Computed values

formula & symmetry & case & method & remark & result \\
\hline
amorphous InGaZnO4 of low density (4.75 g/cm³) & - & In atom (bonded to 5 O; 3.69 Å from the defect) at interstitial H (charge +1; as a hydroxyl; nearest metals Ga at 2.4 Å, Ga at 2.6 Å, Zn at 2.7 Å, Zn at 2.9 Å and In at 3.2 Å) & HSE06 on r2SCAN geometries & such values missed their lab check, which had only other elements; a learned potential made the glass; the sign means little, as η is near 1 & ¹¹⁵In NMR quadrupolar coupling parameter C_Q -294 MHz \\
monoclinic HfO$_2$ & P2$_1$/c & Si dopant on a Hf site paired with a Si dopant on a Hf site, q = -2, point group C1 & r2SCAN & - & mean bond length d_Si–O over 4 bonds of the defect Si that forms the shortest single Si–O contact 1.673 Å; average Si–O bond length (3 bonds) for the defect Si atom farther from its nearest O 1.776 Å; total spin magnetic moment 0 Bohr magnetons \\
In-Ga-Zn oxide (amorphous, 2:1:1 metal atomic ratio) & - & O atom (bonded to 3 In and 1 Zn; 3.62 Å from the defect) at an O vacancy holding one H (charge +1; as H on metal; the missing O was bonded to 1 In, 1 Ga and 1 Zn; nearest metals Ga at 1.7 Å, Zn at 2.1 Å, In at 2.1 Å, In at 3.6 Å and In at 3.8 Å) & LAK on r2SCAN geometries & such values missed their lab check; a learned potential made the glass & C_Q(¹⁷O) 2.92 MHz \\
amorphous In-Ga-Zn oxide (In:Ga:Zn = 2:1:3) & - & In atom (with a share of the trapped electrons; neighbours O at 2.15, 2.31, 2.35 and 2.40 Å; nearest metal Zn at 2.76 Å; 4.5 Å from the defect) at interstitial H (charge -1; as a hydroxyl; nearest metals Zn at 2.4 Å, Zn at 2.6 Å, In at 2.7 Å, In at 2.7 Å and Zn at 2.8 Å) & HSE06 on r2SCAN geometries & such values missed their lab check, which had only other elements; a learned potential made the glass; it may ionize in a larger cell; metals trap two of the electrons, and in HSE06 such forms are almost never as stable as charge +1; includes a lasting rearrangement of the glass & ¹¹⁵In NMR quadrupolar coupling parameter C_Q -364 MHz; EFG asymmetry parameter η 0.25 \\